Calculated properties

Compound & Symmetry & Functional & Result & experiment \\
\hline
Mg2BeSe3 & Cmc21 & HSE06 & computed direct gap E$_{g}$^dir 3.90 eV & - \\
Li$_{2}$HfS$_{3}$ & Immm, orthorhombic & HSE06 & computed direct gap E$_{g}$^dir 2.04 eV & - \\
CsBaCl$_{3}$ & Pnma, orthorhombic & r2SCAN+rVV10 & computed direct gap E$_{g}$^dir 5.50 eV & - \\
BaMg$_{2}$Sb$_{2}$ & P-3m1, trigonal & HSE06 & computed direct gap E$_{g}$^dir 2.13 eV; mass density 4.40 g cm⁻³; formation energy with respect to competing phases -124 meV/atom & density = 4.47 g/cm³ (Al2CaSi2 type, X-ray density) \\
Cr2VMoO8 & Imm2 & r2SCAN+U & computed direct gap E$_{g}$^dir 0.42 eV & - \\
Mn4CrS5 & I-4 & HSE06 & computed direct gap E$_{g}$^dir 2.04 eV & - \\
chlorine difluoride & P-1, triclinic & HSE06 & computed direct gap E$_{g}$^dir 4.35 eV & - \\
FeNbMoO$_{7}$ & P6$_{3}$, hexagonal & r2SCAN & computed direct gap E$_{g}$^dir 2.46 eV & - \\